Computed values

VNi2Si2 (space group I4/mmm, No. 139) by MACE-MPA-0 (machine-learned potential) => elastic constant C11 100.6 GPa, elastic constant C12 147.1 GPa, elastic constant C13 106.1 GPa, elastic constant C33 269.5 GPa, elastic constant C44 55.55 GPa
RuSn (space group Pm-3m, No. 221) by DFT-LDA (remark: without LO-TO splitting) => highest zone-center phonon 168 cm⁻¹
PtN2O2 (space group R-3m, No. 166), under 1 GPa pressure by HSE06+D3 => calculated band gap 3.4 eV
LaLu3O6 (space group Pmn21, No. 31), under biaxial strain of +2% in the (100) plane by r2SCANh => calculated band gap 3.7 eV
SiGe (space group R3), at 2.5 GPa by GFN1-xTB (tight binding) => density of states within about 0.2 eV of the Fermi level 0.115 states/eV per atom
ordered SrHf0.5Zr0.5O3 (space group Pm, No. 6) by SevenNet-0 (machine-learned potential) => formation energy -3.2 eV per atom
Ti4TaAg3 (space group P4/mmm) by DFT (PBEsol) => bulk modulus 132 GPa
Ti3C2 (space group P-3m1, No. 164) by DFT (PBEsol) (remark: without LO-TO splitting) => highest zone-center phonon 642 cm⁻¹